Calculated properties

1. uncoated TiN(100) substrate, ordered monolayer of the alkyne C20H38 (R-C≡CH → RCC* + ½ H2, R = octadecyl): BEEF-vdW on rev-vdW-DF2 geometries (remark: not checked against measurements; a small difference, which magnifies errors) reaction energy per added molecule (on going from 3.20 to 3.74 per nm², negative if favourable) -1.7 eV, reaction energy per added molecule (on going from 3.74 to 4.48 per nm², negative if favourable) -2.6 eV
2. bare m-ZrO₂(-111) surface, ordered monolayer of the thiol C6HF5S (R-SH → RS* + H*, R = pentafluorophenyl, H* on a surface anion): optB88-vdW on rev-vdW-DF2 geometries (remark: not checked against measurements; a small difference, which magnifies errors) reaction energy per added molecule (on going from 2.25 to 3.38 per nm², negative if favourable) -1.0 eV
3. bare m-WO₃(001) surface, ordered monolayer of the carboxylic acid C12H22O2 (R-COOH → RCOO* + H*, R = undec-10-enyl, H* on a surface anion): BEEF-vdW on rev-vdW-DF2 geometries (remark: not checked against measurements; a small difference, which magnifies errors; at one density or more, protons moved, so the layer isn't quite the equation's product) reaction energy per added molecule (on going from 1.84 to 3.69 per nm², negative if favourable) -1.5 eV
4. bare rutile SnO2(110), ordered monolayer of the phosphonic acid C11H26NO3P (R-PO(OH)2 → RPO3H* + H*, R = 11-aminoundecyl, H* on a surface anion): rev-vdW-DF2 (remark: not checked against measurements; sensitive to the slab's thickness; a small difference, which magnifies errors; at one density or more, not every molecule is bonded to the surface; at one density or more, a proton has passed between the heads, so the equation gives their average form) reaction energy per added molecule (on going from 3.11 to 4.66 per nm², negative if favourable) -2.2 eV
5. bare (111)-oriented iridium surface, ordered monolayer of the phosphonic acid C12H24F3O3P (R-PO(OH)2 → RPO3H* + ½ H2, R = 12,12,12-trifluorododecyl): rev-vdW-DF2 (remark: not checked against measurements; a thicker slab probably binds a little more strongly; a small difference, which magnifies errors) reaction energy per added molecule (on going from 3.14 to 3.93 per nm², negative if favourable) -2.3 eV, reaction energy per added molecule (on going from 3.93 to 4.49 per nm², negative if favourable) -2.0 eV
6. bare (111)-oriented gold surface, ordered monolayer of C6H6O (R-OH → RO* + ½ H2, R = phenyl): BEEF-vdW on rev-vdW-DF2 geometries (remark: not checked against measurements; without the herringbone reconstruction; a small difference, which magnifies errors) reaction energy per added molecule (on going from 3.43 to 3.92 per nm², negative if favourable) -0.4 eV, reaction energy per added molecule (on going from 3.92 to 4.58 per nm², negative if favourable) 0.6 eV
7. bare wurtzite ZnO(10-10), ordered monolayer of the phosphonic acid C6H6F9O3P (R-PO(OH)2 → RPO3H* + H*, R = 1H,1H,2H,2H-perfluorohexyl, H* on a surface anion): r2SCAN+rVV10 on rev-vdW-DF2 geometries (remark: not checked against measurements; a small difference, which magnifies errors) reaction energy per added molecule (on going from 1.99 to 2.39 per nm², negative if favourable) -3.7 eV, reaction energy per added molecule (on going from 2.39 to 2.98 per nm², negative if favourable) -4.3 eV
8. uncoated RuAl(110) substrate, ordered monolayer of the carboxylic acid C3H6O2 (R-COOH → RCOO* + ½ H2, R = ethyl): r2SCAN+rVV10 on rev-vdW-DF2 geometries (remark: not checked against measurements; r2SCAN+rVV10's magnetism here may be an artefact; a small difference, which magnifies errors) reaction energy per added molecule (on going from 3.19 to 3.99 per nm², negative if favourable) -1.4 eV, reaction energy per added molecule (on going from 3.99 to 5.32 per nm², negative if favourable) -1.7 eV
9. uncoated RuO₂(110) substrate, ordered monolayer of the phosphonic acid C12H27O3P (R-PO(OH)2 → RPO3H* + H*, R = dodecyl, H* on a surface anion): rev-vdW-DF2 (remark: not checked against measurements; r2SCAN+rVV10's magnetism here may be an artefact; a small difference, which magnifies errors; at one density or more, a proton has passed between the heads, so the equation gives their average form; at one density or more, without spin, though the layer may be magnetic) reaction energy per added molecule (on going from 2.55 to 3.40 per nm², negative if favourable) -2.6 eV
10. bare (111)-oriented aluminum surface, ordered monolayer of the sulfonic acid C4H10O3S (R-SO3H → RSO3* + ½ H2, R = butyl): r2SCAN+rVV10 on rev-vdW-DF2 geometries (remark: not checked against measurements; a thicker slab binds a little more weakly; a small difference, which magnifies errors) reaction energy per added molecule (on going from 3.63 to 4.15 per nm², negative if favourable) -2.5 eV, reaction energy per added molecule (on going from 4.15 to 4.84 per nm², negative if favourable) -1.5 eV
11. bare (0001)-oriented cobalt surface, ordered monolayer of the phosphonic acid C7H9O3P (R-PO(OH)2 → RPO3H* + ½ H2, R = benzyl): rev-vdW-DF2 (remark: not checked against measurements; a small difference, which magnifies errors) reaction energy per added molecule (on going from 3.17 to 3.81 per nm², negative if favourable) -2.3 eV, reaction energy per added molecule (on going from 3.81 to 4.76 per nm², negative if favourable) -2.3 eV
12. 4H-SiC(0001), with one OH on each top Si atom, ordered monolayer of the silanetriol C12H12O3Si (O-H* + R-Si(OH)3 → O-Si(OH)2R* + H2O, R = biphenyl-4-yl): BEEF-vdW on rev-vdW-DF2 geometries (remark: not checked against measurements; on the hexagonally stacked one of this polytype's two terraces; the silanes aren't cross-linked; a small difference, which magnifies errors) reaction energy per added molecule (on going from 3.49 to 4.07 per nm², negative if favourable) 1.7 eV
13. bare (111)-oriented nickel surface, ordered monolayer of the thiol C12H26S (R-SH → RS* + ½ H2, R = dodecyl): BEEF-vdW on rev-vdW-DF2 geometries (remark: not checked against measurements; a small difference, which magnifies errors) reaction energy per added molecule (on going from 3.85 to 4.81 per nm², negative if favourable) -2.1 eV
14. bare m-HfO₂(001) surface, ordered monolayer of the alcohol C10H5F17O (R-OH → RO* + H*, R = 1H,1H,2H,2H-perfluorodecyl, H* on a surface anion): optB88-vdW on rev-vdW-DF2 geometries (remark: not checked against measurements; the surface may rebuild to a lower form; a small difference, which magnifies errors; at one density or more, the reference surface relaxed to a lower form) reaction energy per added molecule (on going from 1.90 to 2.53 per nm², negative if favourable) -2.9 eV
15. bare WC(0001), ending in W, ordered monolayer of the thiol C8H18S (R-SH → RS* + ½ H2, R = octyl): BEEF-vdW on rev-vdW-DF2 geometries (remark: not checked against measurements; a small difference, which magnifies errors) reaction energy per added molecule (on going from 3.90 to 4.55 per nm², negative if favourable) -1.8 eV, reaction energy per added molecule (on going from 4.55 to 5.47 per nm², negative if favourable) -0.3 eV
16. uncoated AlN(10-10) substrate, ordered monolayer of the thiol C7H8S (R-SH → RS* + H*, R = benzyl, H* on a surface anion): rev-vdW-DF2 (remark: not checked against measurements; a small difference, which magnifies errors) reaction energy per added molecule (on going from 2.59 to 3.24 per nm², negative if favourable) -2.9 eV, reaction energy per added molecule (on going from 3.24 to 4.32 per nm², negative if favourable) -3.1 eV
17. α-Al₂O₃ (surface orientation (1-102), no adsorbates), ordered monolayer of the carboxylic acid C19H38O2 (R-COOH → RCOO* + H*, R = octadecyl, H* on a surface anion): optB88-vdW on rev-vdW-DF2 geometries (remark: not checked against measurements; a small difference, which magnifies errors) reaction energy per added molecule (on going from 2.74 to 4.11 per nm², negative if favourable) -5.8 eV
18. bare Pt(111), ordered monolayer of the phosphonic acid C6H7O3P (R-PO(OH)2 → RPO3H* + ½ H2, R = phenyl): optB88-vdW on rev-vdW-DF2 geometries (remark: not checked against measurements; a small difference, which magnifies errors) reaction energy per added molecule (on going from 3.75 to 4.28 per nm², negative if favourable) -1.0 eV
19. uncoated TiC(100) substrate, ordered monolayer of the thiol C8H18S (R-SH → RS* + ½ H2, R = octyl): r2SCAN+rVV10 on rev-vdW-DF2 geometries (remark: not checked against measurements; a small difference, which magnifies errors) reaction energy per added molecule (on going from 3.57 to 4.29 per nm², negative if favourable) -0.2 eV, reaction energy per added molecule (on going from 4.29 to 5.36 per nm², negative if favourable) -1.0 eV
20. bare MgO(100), ordered monolayer of the amine C18H39N (R-NH2 → RNH2*, R = octadecyl): BEEF-vdW on rev-vdW-DF2 geometries (remark: not checked against measurements; a small difference, which magnifies errors) reaction energy per added molecule (on going from 3.25 to 3.79 per nm², negative if favourable) -0.8 eV, reaction energy per added molecule (on going from 3.79 to 4.55 per nm², negative if favourable) -1.9 eV
21. bare (100)-oriented copper surface, ordered monolayer of the carboxylic acid C13H10O2 (R-COOH → RCOO* + ½ H2, R = biphenyl-4-yl): r2SCAN+rVV10 on rev-vdW-DF2 geometries (remark: not checked against measurements; a small difference, which magnifies errors) reaction energy per added molecule (on going from 3.94 to 4.51 per nm², negative if favourable) -2.1 eV, reaction energy per added molecule (on going from 4.51 to 5.26 per nm², negative if favourable) -1.5 eV
22. bare (111)-oriented rhodium surface, ordered monolayer of the phosphonic acid C7H9O3P (R-PO(OH)2 → RPO3H* + ½ H2, R = benzyl): optB88-vdW on rev-vdW-DF2 geometries (remark: not checked against measurements; a small difference, which magnifies errors) reaction energy per added molecule (on going from 3.22 to 4.02 per nm², negative if favourable) -1.9 eV, reaction energy per added molecule (on going from 4.02 to 4.60 per nm², negative if favourable) -1.1 eV
23. pristine Ta-terminated θ-TaN (0001) surface, ordered monolayer of the carboxylic acid C7H6O2 (R-COOH → RCOO* + ½ H2, R = phenyl): rev-vdW-DF2 (remark: not checked against measurements; the uncoated surface has a lower, rebuilt form; a small difference, which magnifies errors; at one density or more, a carboxylate has bent over, and binds through its carbon too; at one density or more, a ring has leant over, and binds through its carbons) reaction energy per added molecule (on going from 3.36 to 3.84 per nm², negative if favourable) -4.0 eV
24. clean rutile TiO₂ (110) surface, ordered monolayer of the alcohol C18H38O (R-OH → RO* + H*, R = octadecyl, H* on a surface anion): rev-vdW-DF2 (remark: not checked against measurements; sensitive to the slab's thickness; a small difference, which magnifies errors; at one density or more, not every molecule is bonded to the surface; at one density or more, protons moved, so the layer isn't quite the equation's product) reaction energy per added molecule (on going from 3.49 to 5.23 per nm², negative if favourable) -1.6 eV